{"formula": "lithium tantalum oxide LiTaO3", "sg": "R3c", "case": "(10-11) surface plane, LiNbO3-type structure, 16.9 Å slab relaxed in a 1×1 surface cell, corrugated cut interlocking by 0.60 Å, O-terminated on both faces, on one face, O atom 1.43 Å below the outermost atom", "xc": "r2SCAN meta-GGA", "remark": "may depend on the slab's thickness; the slab may have begun to change phase, so it may depend on the thickness", "outward displacement from the bulk site [Å]": 0.17, "lateral displacement from the bulk site [Å]": 0.18, "Bader charge [e]": -1.31, "shortest O-Li distance [Å]": 1.877}
{"formula": "hydroxylated monoclinic HfO2(-111), with 2.3 terminal OH and 2.3 bridging OH per nm²", "case": "O atom (in C11H19O2; bonded to C, and to Hf of the surface; accepting an H bond from O; one of 2 alike) of reacted 2,2,6,6-tetramethyl-3,5-heptanedione (enol) (split into C11H19O2 (on Hf) and H (on O)), coverage 0.57 per nm²", "xc": "PBEsol ΔSCF on r2SCAN+rVV10 geometries", "remark": "not checked against measurements; other products may be lower", "core-level O 1s binding-energy shift (relative to O bonded to C in gaseous Hthd) [eV]": -0.37}